{"compound": "GaAs", "system": "Ga_As–S_As pair, charge +1, spin 1, about Cs symmetry, nucleus: As with 4 Ga at 2.45 to 2.47 Å, 4.02 Å from the atom with the most spin, mean of 2 alike", "method": "hybrid DFT (HSE06)", "remark": "the ground state is unsure; the isotropic part lacks core polarization; in a test radical the isotropic part was over 25% off the all-electron value", "⁷⁵As A-tensor principal value closest to zero [MHz]": 6.08, "arsenic-75 hyperfine tensor eigenvalue with the middle absolute value [MHz]": 7.43, "⁷⁵As principal hyperfine coupling constant of largest magnitude [MHz]": 42.3}